[DFT-r2SCAN] Si segregant at the Σ11 (113)[1-10] STGB in fcc Rh, minimum-energy interstitial configuration, one solute per 0.84 nm² (remark: this method missed its lab check): segregation energy from a substitutional site in bulk Rh (negative if bound) = 0.69 eV